Computed values

Task: estimate the HSE06-D3(BJ)//r2SCAN+rVV10 result for the etch step (*O)SiF3 + HF(g) + NH3(g) → *OH + NH3(g) + SiF4(g) (HF breaking the last Si-O back bond, with NH3 as the proton's relay; once the site has reacted with 2 HF) on F-terminated α-cristobalite SiO₂(101) (4.9 F nm⁻²) (cell area 1.63 nm²) (remark: not checked against measurements).
Answer: E_rxn (non-interacting products minus non-interacting reactants) -0.16 eV, adsorbed product complex energy with respect to the isolated reactants -1.24 eV and energy cost of releasing both volatile products from the surface into the gas phase 1.08 eV

Q: What does harmonic transition-state theory on RPBE//rev-vdW-DF2 give for SiH₂I₂(a) → SiHI₂(a) + H(a) on Si-terminated Mo₃Si(110) predosed to a coverage of 7.4 Br atoms/nm² (supercell area of 1.35 nm²) (remark: the layer rearranges into a higher form than its reference, and a lower one may exist; any barrier to entering the layer is left out; only an estimate, as no saddle converged)?
A: The log10 of the reactive sticking coefficient at 300 °C, neglecting site blocking by the layer is -25.0.

Q: What does r2SCAN give for an In atom (bonded to 5 O; 3.56 Å from the defect) at an O vacancy holding one H (charge -1; as H on metal; the missing O was bonded to 1 Ga and 3 Zn; nearest metals Zn at 1.7 Å, Ga at 2.1 Å, Zn at 2.5 Å, Zn at 2.8 Å and In at 2.8 Å) in amorphous In-Ga-Zn oxide (In:Ga:Zn = 2:1:2) (remark: not checked against measurements; a learned potential made the glass; it may ionize in a larger cell; metals trap two of the electrons, and in HSE06 such forms are almost never as stable as charge +1; without the cell's charged background, about 0.2 eV higher per unit of positive charge; with the core hole its sign may differ)?
A: The initial-state In 1s core-level shift (CLS) from the mean In binding energy in the defect-free film is 0.32 eV and the initial-state indium 1s core-electron binding energy minus that of the same atom without the defect is 0.08 eV.

Q: What does transition-state theory on rev-vdW-DF2//r2SCAN+rVV10 give for the reaction H(g) + CH3* → CH4(g) (abstraction by a radical) at a surface Si atom on otherwise H-covered 3C-SiC(001)-2×1 (a neighbouring Si bears H, 1.52 nm² cell) (remark: r2SCAN+rVV10 missed its lab check on barriers; a higher saddle may lie on the way)?
A: The log10 of the rate in s⁻¹ per unoccupied site for gas-phase reactant at 1 Torr crossing the barrier at 1100 °C is 3.2, the log10 of the rate in s⁻¹ per unoccupied site for gas-phase reactant at 1 Torr crossing the barrier at 1350 °C is 3.5 and the log10 of the rate in s⁻¹ per unoccupied site for gas-phase reactant at 1 Torr crossing the barrier at 1600 °C is 3.8.